DFT results

When a Ga atom (bonded to 4 O at 1.82 to 1.89 Å) in amorphous InGaZnO4 (defect-free, quenched sample 4) is calculated with r2SCAN with semicore states (remark: such values missed their lab check; a learned potential made the glass), the ⁷¹Ga QCC (C_Q) is -13.6 MHz. We ran transition-state theory on r2SCAN+rVV10 on the reaction O-H* + SiMe3Cl → O-SiMe3* + HCl (SiMe3Cl = chlorotrimethylsilane) on methyl-functionalized amorphous SiO$_2$ (model of SiOCH) with 2.8 Si-CH$_3$/nm² and 1.4 OH/nm² (1.45 nm² cell, gas at 10 Pa) (remark: this method missed its lab check on sticking probabilities; one patch of a glass that a learned potential made; the slab may have a lower form) and found that its log10 of net reaction events per site per second at 150 °C, disregarding competing reactions is -10.3, its log10 of net reaction events per site per second at 250 °C, disregarding competing reactions is -8.4, its log10 of net reaction events per site per second at 350 °C, disregarding competing reactions is -7.1 and its log10 of net reaction events per site per second at 450 °C, disregarding competing reactions is -6.2. We ran r2SCAN ΔSCF on r2SCAN+rVV10 geometries on a surface Ga atom (bonded to 3 N, and to S of the adsorbate; 0.1 Å above the adsorbate-free surface's top heavy atom) beside reacted H2S (split into SH (on Ga) and H (on N)) on clean (10-10)-oriented GaN surface (coverage 1.01 per nm²) (remark: its lab check passed, but had no case like this; other products may be lower) and found that its XPS chemical shift of Ga 2p3/2 from the substrate component is 0.41 eV, its initial-state component of the Ga 2p3/2 binding energy shift with respect to the substrate line is 0.25 eV and its Ga 2p3/2 final-state shift vs. the substrate line is 0.16 eV. When the aqueous cleavage of the Si-Si bond of Si(SiH3)(CH3)(OH)-SiH3 (a cluster model of silicon with carbon) by water (3 further explicit waters, in pure water, direct path with no adduct) is calculated with ωB97M-V/SMD//B3LYP-D4 (remark: this method missed its lab check), the effective activation Gibbs energy at 25 °C (maximum rise above the lowest preceding minimum, reactants included) is 106.0 kJ mol⁻¹ and the base-10 logarithm of the per-bond Eyring rate (s⁻¹) in neat water at 25 °C is -5.8. When the reaction of OH⁻ with the SiGe oxide model cluster SiF$_3$-OGe(OH)$_3$ in water that breaks the Si–O bond (3 further explicit waters, etchant at 1 mol/L, associative path) is calculated with PBE0-D3(BJ)/SMD//B3LYP-D4 (remark: this method missed its lab check; the change with temperature is unreliable), the lg(k/s⁻¹) per bond from Eyring theory at 80 °C and c(etchant) = 1 mol/L is 2.6. We ran scalar-relativistic MP2 on a pair of neutral Li and Si atoms in vacuum (lowest electronic state found, relative to the separate atoms) (remark: not checked against measurements) and found that its V(r = 2 Å) is -1.386 eV. When the gas-phase reaction Al(dmap)I2 → Al(dmap)I + I (dmap: 1-dimethylamino-2-propoxide) is calculated with optB88-vdW//PBE0-D3(BJ) (remark: not checked against measurements), the ΔH$_{rxn}$ at 298 K is 341.4 kJ mol⁻¹. We ran ωB97M-V//r2SCAN+rVV10 on the ligand transfer F* + AlCl(CH3)2 → Cl* + AlF(CH3)2, which hands Cl to a top Ga atom (originally bonded to 6 F) on GaF$_3$ (01-12) facet at its site of sixfold coordination (2.01 nm² cell) (remark: r2SCAN+rVV10 missed its lab check on barriers; a higher saddle may lie on the way; a lower path may exist) and found that its activation barrier relative to the initial state is 0.96 eV, its ΔE$_{TS}$ (relative to the separated reactants) is -1.30 eV, its E$_a$,rev (from the adsorbed products) is 1.74 eV and its overall activation energy with desorption included, taken as the largest climb from any state to a later one is 2.57 eV. We ran detailed balance with unit sticking on optB88-vdW//rev-vdW-DF2 on Mo(321) with adsorbed BHBr$_2$ (remark: the same calculation in rev-vdW-DF2 missed its lab check on binding energies) and found that its log10 of the thermal desorption rate constant k$_{des}$ in s⁻¹ at 200 °C is -12.1, its log10 of the thermal desorption rate constant k$_{des}$ in s⁻¹ at 300 °C is -7.1 and its log10 of the thermal desorption rate constant k$_{des}$ in s⁻¹ at 400 °C is -3.6. We ran PBEsol ΔSCF on r2SCAN+rVV10 geometries on a surface Ti atom (bonded to 5 N, and to S of the adsorbate; 0.1 Å below the adsorbate-free surface's top heavy atom) beside intact adsorbed MeSH on clean (100)-oriented TiN surface (coverage 0.86 per nm²) (remark: its lab check passed, but had no case like this; its calibration, in a metal, may not carry over) and found that its Fermi-referenced Ti 2p3/2 XPS binding energy calibrated to a single measured peak is 454.80 eV. When the reaction MoO2Cl2 → MoO2Cl* + Cl* on O-precovered Ru(0001) (θ = 0.25 ML, hcp hollows, 2×2 structure) (1.01 nm² cell) is calculated with r2SCAN+rVV10 (remark: not checked against measurements), the ΔE$_{rxn}$ (separated reactants → adsorbed products, surface annealed) is -3.06 eV. We ran r2SCAN-D4//ωB97X-D3(BJ) on gaseous Co(C2H4)⁻ (triplet, anion of: (ethylene)cobalt) (remark: the singlet is spin-contaminated, so the true gap may differ much; a ground state's spin is unsure) and found that its triplet-to-singlet electronic energy change is 0.25 eV. We ran DD-r2SCAN on Mn in an interstitial position in silicon-I (net spin 5 μB at charge +2 and 4 μB at charge +1) (remark: such values missed their lab check) and found that its relaxation energy in charge state +2, from the equilibrium geometry of charge state +1 is 0.08 eV, its Huang–Rhys S of the final charge state +2 after a vertical transition at the geometry of charge state +1 is 2.8, its effective phonon energy ħΩ in charge state +2, along the +2/+1 configuration coordinate is 27 meV, its relaxation energy in charge state +1, from the equilibrium geometry of charge state +2 is 0.07 eV, its Huang–Rhys S of the final charge state +1 after a vertical transition at the geometry of charge state +2 is 2.7 and its effective phonon energy ħΩ in charge state +1, along the +2/+1 configuration coordinate is 28 meV. When aqueous-phase scission of the yttrium–oxygen bond in YF$_2$(H$_2$O)-OY(OH)$_2$(H$_2$O) (a molecular model for Y$_2$O$_3$) by the F⁻ ion (3 further explicit waters, etchant at 1 mol/L, a path on which the metal first binds the new group) is calculated with ωB97M-V/SMD//B3LYP-D4 (remark: this method missed its lab check; includes the metal's uptake of water; the metal may hold too few waters; forms with a further bridge, which can be much lower, were left out), the product complex (PC) electronic energy relative to infinitely separated reactants is -133.9 kJ mol⁻¹. We ran HSE06 on r2SCAN+rVV10 geometries on monoclinic (P21/c) ZrO2 with Sc on 6.25% of the cation sites and compensating vacancies on 1.56% of the O sites (clamped to the polar phase's (111) plane at 0% biaxial strain, in its own lowest orientation, one quasi-random Zr30Sc2O63 cell) (remark: not checked against measurements; the monoclinic phase is strongly distorted) and found that its HOMO offset relative to the polar Pca2_1 film, with levels aligned at the anions is -0.17 eV and its ΔE$_C$ relative to the polar Pca21 film (aligned at the anions) is 0.13 eV. When C-site La in beta-silicon carbide (with the pure elements as reservoirs) is calculated with HSE06 (remark: a hybrid suits this metal reservoir poorly; not checked against measurements), the defect formation energy E^f for a mid-gap Fermi level is 10.36 eV, the energetically most favorable charge state, Fermi level halfway between VBM and CBM is 2 e, the formation energy at the VBM for charge state +4 is 6.91 eV, the formation energy at the VBM for charge state +3 is 7.11 eV, the formation energy at the VBM for charge state +2 is 8.13 eV and the formation energy at the VBM for charge state 0 is 11.69 eV.